First-principles data

formula  space group  method  remark  energy of mixing from BaCu2O2 and SrCu2O2 in the I41/amd structure [meV/atom]
BaSrCu4O4  I-4m2  HSE06  doubtful: it includes the strain energy of another functional's geometry  8.222